Simulation summary

When Ba2La2AsP in #74 is calculated with PET-OMAD-S (machine-learned potential), the formation energy per atom is -0.90 eV per atom.
We ran GGA-PBEsol on Mg2Y2ZnAu3 in #107 and found that its lowest optical phonon frequency at Γ (imaginary shown as negative) is 43.46 cm^-1.
When Mg3AuAg2 in #123 is calculated with r2SCAN+SOC, the calculated E_gap is 0.00 eV.
When Cu3Au-type Mn3Pt (under uniaxial strain of +1.2% in the [110] direction) is calculated with r²SCAN (remark: doubtful: the cells may differ in a second way, such as a distortion that only some of them made, so their differences needn't come from the stated change; without LO-TO splitting), the maximum zone-center phonon frequency (no LO-TO splitting) is 278 cm^-1.